Calculated properties

* orthorhombic Y₃AlTe₆ in Cmc2₁: r2SCAN+rVV10 shifted to the HSE06 gap refractive index na at 589 nm 3.45, nb(589 nm) 3.48, real part of the refractive index for E ∥ c at 589 nm 3.38
* tetragonal SrAg₆Si₂ in P4/mmm: DFT (r2SCAN) spectral reflectance R(λ) at 450 nm 56 %, spectral reflectance R(λ) at 550 nm 60 %, spectral reflectance R(λ) at 633 nm 59 %, spectral reflectance R(λ) at 650 nm 59 %
* cubic MnFeCoAl in F4̄3m: DFT (r2SCAN) distance between the nearest iron and aluminum atoms 2.49 angstrom, distance between the nearest manganese and cobalt atoms 2.49 angstrom, distance between the nearest manganese and iron atoms 2.49 angstrom
* tetragonal Co₃CuAl₄ in P4/mmm: DFT (r2SCAN) d ln M/d ln V 3.49, bulk modulus −V(∂P/∂V) 163 GPa
* triclinic Tl₂ZnPu₃O₁₂ in P1̄: r2SCAN+U magnetic moment per atom 0.11 μB per atom
* rhombohedral La₂Fe₃Co in R3̄m: DFT (r2SCAN) avg. Bader vol. (La) 20.6 Å3, avg. Bader vol. (Co) 16.8 Å3, avg. Bader vol. (Fe) 16.1 Å3
* monoclinic C₆H₆CoN₈O₄ in C2/c: r2SCAN+rVV10 magnetic moment per atom 0.12 μB per atom
* hexagonal Ba₃AcIr₂O₉ in P6₃/mmc: DFT (r2SCAN) Ba 5d projected DOS at the Fermi level (states/eV per Ba atom) 0.045, Ac 6d projected DOS at the Fermi level (states/eV per Ac atom) 0.027, Ac 5f projected DOS at the Fermi level (states/eV per Ac atom) 0.055, Ir 5d projected DOS at the Fermi level (states/eV per Ir atom) 1.27, O 2p projected DOS at the Fermi level (states/eV per O atom) 0.24
* tetragonal NaBiCu₂F₈ in I422: hybrid DFT (HSE06) calculated energy band gap 4.86 eV
* tetragonal HfZn₂Ga in P4/mmm: DFT (r2SCAN) unscreened free-carrier plasma energy ħω_p 5.39 eV, smallest principal Drude plasma energy ħω_p 5.01 eV, lowest plasmon energy ħω_pl 14.73 eV, opaque-surface solar absorptance α_sol 46 %, luminous transmittance T_lum for a 10 nm thin film 20 %, hyperbolic spectral bandwidth Δ(ħω) 0.00 eV
* rhombohedral CsLuS₂ in R3̄m: r2SCAN with spin–orbit coupling valence-band spin-orbit splitting ΔSO 0.12 eV, VB spin splitting 0.00 meV, spin-splitting parameter α of the valence band 0.00 eV Å, conduction-band spin splitting Δc 0.00 meV, CB spin-splitting coefficient α 0.00 eV Å
* monoclinic Sc₅ZrP₆ in C2/m: DFT (r2SCAN) absorption cross section per unit volume of a small sphere in water from 400 to 700 nm 13 μm²/μm³, absorption cross section per unit volume of a small sphere in water from 700 to 1350 nm 6.2 μm²/μm³
* Tl2RuCl2F4 in P-1: r2SCAN shifted to the HSE06 gap static refractive index n(0) 1.91, optical dielectric constant 3.65, index of refraction n for 589 nm light 1.81, long-wavelength Δn 0.128, optical birefringence at 589 nm 0.239, absorption threshold for vertical transitions at α = 1 μm⁻¹ 1.79 eV
* Mg4RuPtGe2 in P-6m2: DFT (r2SCAN) unscreened free-carrier plasma energy ħω_p 4.66 eV, smallest principal Drude plasma energy ħω_p 0.65 eV, lowest plasmon energy ħω_pl 16.09 eV, opaque-surface solar absorptance α_sol 46 %, luminous transmittance T_lum for a 10 nm thin film 34 %, hyperbolic spectral bandwidth Δ(ħω) 0.45 eV
* orthorhombic Ba₃In₂P₄ in Pnnm: r2SCAN+rVV10 c-axis hole effective mass 0.22 m₀, hole eff. mass (b direction) 0.68 m₀, effective hole mass parallel to a 6.2 m₀
* orthorhombic FrMgCoF₆ in Imma: r2SCAN+U maximum spin moment within an atomic sphere 3.15 μB, mean spin-splitting energy over the uppermost 1 eV of the occupied bands 0.021 eV, splitting between spin-up and spin-down bands averaged over the bottom 1 eV of empty states 0.001 eV, energy of the most stable non-altermagnetic spin configuration with respect to the most stable altermagnetic one 0.7 meV per magnetic atom